Formula & Space group & System & Theory & Result \\
\hline
HfTa3C3 & R3m & - & DFT-r2SCAN & lattice constant a 6.318 Å; lattice constant c 30.79 Å \\
ordered W0.5Mo0.5 & R3 & - & DFT-r2SCAN & lattice constant a 7.130 Å; lattice constant c 8.729 Å \\
Ag2HgSnS2Se2 & Fmm2 & S-site As, doped with 25% arsenic & DFT-r2SCAN & lattice constant a 8.433 Å; lattice constant b 8.311 Å; lattice constant c 12.08 Å; mean distance from the doped site to its 4 nearest neighbours 2.581 Å; change in volume per atom 0.263 % \\
Se2Cl & C2/m & Se-site Te (3-fold site), sublattice concentration 1/24 & r2SCAN+D3(BJ) & lattice constant a 12.64 Å; lattice constant b 3.589 Å; lattice constant c 7.632 Å; mean distance from the doped site to its 3 nearest neighbours 2.628 Å; change in volume per atom 1.079 % \\
Ba2LaTaO6 & R-3 & Ta-site Mg, sublattice concentration 1/4 & DFT-r2SCAN & lattice constant a 6.157 Å; lattice constant c 14.76 Å; mean distance from the doped site to its 6 nearest neighbours 2.098 Å; change in volume per atom -0.287 % \\
Ti4IrCo & P4/mmm & - & DFT-PBEsol & lattice constant a 2.998 Å; lattice constant c 9.554 Å; density 8.559 g/cm³; mean distance to the nearest neighbour 2.611 Å; mean distance from Ir to its 8 nearest neighbours 2.654 Å \\
Pt5NiCu6 & Immm & - & DFT-PBEsol & lattice constant a 3.790 Å; lattice constant b 7.192 Å; lattice constant c 11.37 Å; density 15.17 g/cm³; mean distance to the nearest neighbour 2.575 Å; shortest distance between two atoms 2.540 Å \\
Sc5Sb3S & P-31m & S-site P, sublattice concentration 1/6 & DFT-r2SCAN & lattice constant a 8.459 Å; lattice constant c 6.204 Å; mean distance from the doped site to its 6 nearest neighbours 2.591 Å; change in volume per atom 0.306 % \\